DFT results

a-Al2O3 on a-InGa3Zn2O8, added S atom (bonded to 1 O at 1.67 Å, 1 Al at 2.32 Å, 1 Zn at 2.55 Å and 1 In at 2.64 Å; 1.4 Å into the amorphous InGa3Zn2O8 from the interface) at an O vacancy with added S (charge +2; 1.4 Å into the amorphous InGa3Zn2O8 from the interface) in a stack | HSE06 (remark: one small model of the interface; includes a wider rearrangement of the stack; an unsure alignment; atoms move off their sites) | IAO partial charge on S in the ground state: 0.13 e